When a sheet of 2H-GaS (layer count 3) is calculated with r2SCAN+D3(BJ), the cleavage energy is 0.27 J/m^2.

When the (10-10) surface of wurtzite AlP (P63mc) (10.0 Å film) is calculated with PBE+D3, the EA is 3.87 eV.

We ran HSE06 hybrid DFT on a neutral S antisite on the Se site (S_Se) (next to 1 Hf and 2 Zr) in a sheet of Hf₂ZrS₃Se₃ (cell size N_atoms = 27) and found that its EA is 4.86 eV.

We ran DFT-LDA on rhombohedral InGaO₃ (0001) (R3̄) (thickness t = 9.3 Å) and found that its E_vac − E_VBM is 6.60 eV.

When N substituting for O in InLiO (P4/mmm) (1 in 8) is calculated with DFT (PBEsol), the D(E) averaged from about 0.4 eV below to about 0.4 eV above EF is 0.215 states/eV per atom.

When hexagonal CsTiBr₃ (P6₃/mmc) is calculated with DFT (PBE) (remark: doubtful), the D(E) averaged from about 0.4 eV below to about 0.4 eV above EF is 0.583 states/eV per atom and the spin polarization near the Fermi level is 77.02 %.

Measurements on SiC (hexagonal, P63mc) find a work function of 4.4 eV (300 K). When hexagonal SiC (101̄0) (P6₃/mmc) (thickness t = 12.4 Å) is calculated with DFT (PBEsol), the vacuum work function is 5.99 eV.

We ran AM05+U on orthorhombic HfZrTi₂O₈ (C222) (remark: doubtful: it includes the strain energy of another functional's geometry) and found that its mixing energy relative to HfTiO₄ and ZrTiO₄ in the I4̄m2 structure is 0.652 meV/atom.